Simulation summary

Calculations on a gain peak (mostly the bend of OH bonded to C and Hf) in the infrared difference spectrum (after less before, reacting groups only, field normal to the surface, 20 cm-1 line width) of the step O-HfCl3* + glycol → O-HfCl2(OCH2CH2OH)* + HCl (earlier: HfCl4 binds at O-H and loses Cl as HCl) on α-cristobalite SiO₂(101) surface with 4.9 single silanol groups per nm² (1.6 nm² cell) with r²SCAN+rVV10 (remark: such values missed their lab check in r2SCAN+rVV10; the product may have lower forms) yield a band position (harmonic approximation) of 1195 1/cm.